Calculated properties

VTi2SiC4 in P3m1 (-1% uniaxial strain along [11-20]) was studied in DFT-HSE06, where its atomic volume equals 11.7 Å3/atom.
Al4TiO8 in C2/m was studied in r2SCAN+rVV10, where its harmonic average of the effective mass of holes over crystal directions equals 3.743 m_e.
Within GAM, MgSc2GeO6 in P-3m1 (+1.6% biaxial strain in the (0001) plane) is found to have a lowest Γ-point phonon frequency excluding acoustic modes (imaginary reported as negative) of 43.19 cm⁻¹.
Within PET-OMat-S+D3(BJ) (machine-learned potential), MgTiRhIn in F-43m (on the lattice of MgTiRhAl) (remark: without LO-TO splitting) is found to have a highest phonon wavenumber at q = 0 (without LO–TO splitting) of 357 cm⁻¹.